1. ZnPt₂IrSc₄ in R3̄m, Pt_Ir⁰, 32-atom cell: r2SCAN meta-GGA density of states N(E) averaged over approximately E_F ± 0.4 eV 0.537 states/eV per atom